formula, space group, case, theory, remark, result
Mg3Y2Cu, R-3m, "neutral missing Cu atom (v_Cu), 24-atom supercell, referenced to the pure elements", SOGGA11, -, formation energy 0.9 eV
CaOBr, C2/m, "2D slab, thickness of 2 layers", r2SCAN+D3(BJ), doubtful, electron effective mass 0.88 m_e
Ti2ZnSn, I4/mmm, "(100)-oriented surface, film thickness 8.0 Å", PBEsol, -, density of states within about 0.2 eV of the Fermi level 1.057 states/eV per atom
Ga2Al3O8, C2/m, -, r2SCAN, -, density of states within about 0.4 eV of the Fermi level 0.383 states/eV per atom
Au12Ag3Ga, P4/mmm, "neutral missing Au atom (v_Au) (site 3 of 5), 32-atom supercell, referenced to the pure elements", PET-MAD-S 1.6 (machine-learned potential), -, formation energy 0.7 eV
Li2MnBr4, Cmmm, -, MS-PBEl, -, largest spin moment on one atom 4.526 μB
Sn2Sb2STe4, P-3m1, "Se substituting for Te (6-fold site), 1 in 16", optPBE-vdW, -, calculated gap between filled and empty levels 0.196 eV
TiRh2Ni, P4/mmm, "substitutional Cu on the Ni site (Cu_Ni), 1 of 8 replaced", LDA, doubtful: it includes the strain energy of another functional's geometry, substitution energy 0.3 eV
Cu3TeS3F, R3m, "substitutional Al on the Te site (Al_Te), 1 of 4 replaced", r2SCAN+SOC, -, substitution energy -3.9 eV
BaCrS2, P4/nmm, "(100)-oriented surface, film thickness 4.5 Å", HSE06, -, magnetic moment 1.0 μB/atom
Sc2Pd2Ga, Immm, "(100)-oriented surface, film thickness 8.5 Å", vdW-DF3-opt1, -, work function 4.3 eV
CsRu2As2, I4/mmm, "(101) surface, 3.9 Å film", PBEsol, -, work function 4.2 eV
K4ZnSb2, R-3m, "(10-10)-oriented surface, film thickness 8.6 Å", HSE06, -, ionization potential 2.6 eV
Ca6Pt5Au, Immm, -, HSE06, -, density of states within about 0.4 eV of the Fermi level 0.180 states/eV per atom
Ba2SbSnP, P21/m, "(100) surface, 14.7 Å film", LDA, -, surface energy 0.4 J/m2
Ca2PtGe2, C2/m, "substitutional Pb on the Ge site (Pb_Ge) (4-fold site), 1 of 12 replaced", HSE06, -, density of states within about 0.4 eV of the Fermi level 0.326 states/eV per atom
Ru7CuAl6, P4/mmm, -, PET-OMat-S (machine-learned potential), -, elastic constant C44 127.0 GPa; Poisson's ratio (Hill average) 0.299
SrHOI, P63mc, "(11-20) surface, 4.2 Å film", HSE06, -, calculated band gap 5.0 eV
TiCoGe2, P4/nmm, "neutral Ge vacancy (4-fold site), 32-atom cell, from the pure elements", r2SCAN, -, formation energy 2.6 eV
Zr5Ge3, P63/mcm, "substitutional Ti on the Zr site (Ti_Zr) (15-fold site), 1 of 20 replaced", r2SCAN, -, substitution energy 0.7 eV
Hf2CrIn, P4/mmm, -, PET-OMat-S (machine-learned potential), -, volume 19 Å³/atom
SnTe2, R-3m, "sheet, 1 layer", LDA, doubtful: it includes the strain energy of another functional's geometry, formation energy -0.1 eV/atom
ZrFe2Al, Immm, -, PBEsol, -, longitudinal speed of sound in a polycrystal 6.554 km/s; transverse speed of sound in a polycrystal 3.676 km/s; elastic Debye temperature 513.4 K
Pt3NiCu4, Amm2, -, r2SCAN, -, lattice constant a 2.686 Å; lattice constant b 7.333 Å; lattice constant c 10.55 Å